Computed values

At the r2SCAN shifted to the HSE06 gap level, Rb2GeW3O12 [C2, monoclinic] shows a long-wavelength limit of the optical refractive index n∞ of 2.03, a high-frequency dielectric constant of 4.13, an index of refraction n for 589 nm light of 2.09, a long-wavelength Δn of 0.079, a birefringence (λ = 589 nm) of 0.089 and a Vd of 23.

At the r2SCAN shifted to the HSE06 gap level, BaMgZn2F8 [P-1, triclinic] shows a long-wavelength limit of the optical refractive index n∞ of 1.46, a high-frequency dielectric constant of 2.12, an index of refraction n for 589 nm light of 1.46, a long-wavelength Δn of 0.030, a birefringence (λ = 589 nm) of 0.031 and a Vd of 92.

At the r2SCAN+U+rVV10 shifted to the HSE06 gap level, C4H14Br2N2NiO6 [P2_1/c, monoclinic] shows a long-wavelength limit of the optical refractive index n∞ of 1.67, a high-frequency dielectric constant of 2.80, an index of refraction n for 589 nm light of 1.69, a long-wavelength Δn of 0.035, a birefringence (λ = 589 nm) of 0.036 and a Vd of 47.

According to r2SCAN+rVV10 shifted to the HSE06 gap, Na3Ag5Br8 [R-3m, rhombohedral] has a long-wavelength limit of the optical refractive index n∞ of 2.00, a high-frequency dielectric constant of 4.02, an index of refraction n for 589 nm light of 2.06, a long-wavelength Δn of 0.008, a birefringence (λ = 589 nm) of 0.009 and a direct optical absorption onset E_onset at 1 μm⁻¹ of 4.23 eV.

According to r2SCAN shifted to the HSE06 gap, Cs2CuCl2F4 [I4/mmm, tetragonal] has a long-wavelength limit of the optical refractive index n∞ of 1.78, a high-frequency dielectric constant of 3.16, an index of refraction n for 589 nm light of 1.85, a long-wavelength Δn of 0.520, a birefringence (λ = 589 nm) of 0.664 and a direct optical absorption onset E_onset at 1 μm⁻¹ of 3.59 eV.

At the r2SCAN shifted to the HSE06 gap level, brannerite CdV2O6 shows a long-wavelength limit of the optical refractive index n∞ of 2.31, a high-frequency dielectric constant of 5.33, an index of refraction n for 589 nm light of 2.42, a long-wavelength Δn of 0.233, a birefringence (λ = 589 nm) of 0.271 and a Vd of 16.

According to r2SCAN+U+rVV10 shifted to the HSE06 gap, SrPbMnCl6 [P-31c, trigonal] has a long-wavelength limit of the optical refractive index n∞ of 1.85, a high-frequency dielectric constant of 3.42, an index of refraction n for 589 nm light of 1.89, a long-wavelength Δn of 0.032, a birefringence (λ = 589 nm) of 0.033 and a Vd of 27.

According to r2SCAN+rVV10 shifted to the HSE06 gap, Sr2YInTe5 [Cmc21] has a long-wavelength limit of the optical refractive index n∞ of 2.80, a high-frequency dielectric constant of 7.83, an index of refraction n for 589 nm light of 3.20, a long-wavelength Δn of 0.177, a birefringence (λ = 589 nm) of 0.400 and a direct optical absorption onset E_onset at 1 μm⁻¹ of 1.65 eV.

At the r2SCAN+rVV10 shifted to the HSE06 gap level, C4H10Hg2O6P2 [P2_1/c, monoclinic] shows a long-wavelength limit of the optical refractive index n∞ of 1.79, a high-frequency dielectric constant of 3.20, an index of refraction n for 589 nm light of 1.83, a long-wavelength Δn of 0.139, a birefringence (λ = 589 nm) of 0.165 and a Vd of 30.

At the r2SCAN shifted to the HSE06 gap level, LiBaBS3 [P2_1/c, monoclinic] shows a long-wavelength limit of the optical refractive index n∞ of 2.13, a high-frequency dielectric constant of 4.53, an index of refraction n for 589 nm light of 2.21, a long-wavelength Δn of 0.218, a birefringence (λ = 589 nm) of 0.251 and a Vd of 19.

At the r2SCAN+U+rVV10 shifted to the HSE06 gap level, MoO(OH) [P2_1/m, monoclinic] shows a long-wavelength limit of the optical refractive index n∞ of 2.10, a high-frequency dielectric constant of 4.40, an index of refraction n for 589 nm light of 2.17, a long-wavelength Δn of 0.086, a birefringence (λ = 589 nm) of 0.110 and a Vd of 21.

According to r2SCAN+rVV10 shifted to the HSE06 gap, double perovskite Cs2NaBiBr6 has a long-wavelength limit of the optical refractive index n∞ of 1.92, a high-frequency dielectric constant of 3.68, an index of refraction n for 589 nm light of 1.99, a Vd of 17, a direct optical absorption onset E_onset at 1 μm⁻¹ of 4.10 eV and a computed absorption onset relative to the band gap of 0.23 eV.

At the r2SCAN shifted to the HSE06 gap level, Tm10S19 [P4_2/n, tetragonal] shows a long-wavelength limit of the optical refractive index n∞ of 2.89, a high-frequency dielectric constant of 8.35, an index of refraction n for 589 nm light of 3.28, a long-wavelength Δn of 0.357, a birefringence (λ = 589 nm) of 0.659 and a direct optical absorption onset E_onset at 1 μm⁻¹ of 2.33 eV.

At the r2SCAN+rVV10 shifted to the HSE06 gap level, BaCeAgS3 [Cmcm, orthorhombic] shows a long-wavelength limit of the optical refractive index n∞ of 2.23, a high-frequency dielectric constant of 4.97, an index of refraction n for 589 nm light of 2.30, a long-wavelength Δn of 0.061, a birefringence (λ = 589 nm) of 0.069 and a Vd of 24.

According to r2SCAN+rVV10 shifted to the HSE06 gap, 2H-VS2 [P63/mmc] has a long-wavelength limit of the optical refractive index n∞ of 4.87, a high-frequency dielectric constant of 23.7, an index of refraction n for 589 nm light of 3.31, a long-wavelength Δn of 2.614, a birefringence (λ = 589 nm) of 0.760 and a direct optical absorption onset E_onset at 1 μm⁻¹ of 0.68 eV.

According to r2SCAN+U+rVV10 shifted to the HSE06 gap, FeBr3 [R-3, rhombohedral] has a long-wavelength limit of the optical refractive index n∞ of 2.32, a high-frequency dielectric constant of 5.37, an index of refraction n for 589 nm light of 2.74, a long-wavelength Δn of 0.121, a birefringence (λ = 589 nm) of 0.311 and a direct optical absorption onset E_onset at 1 μm⁻¹ of 2.36 eV.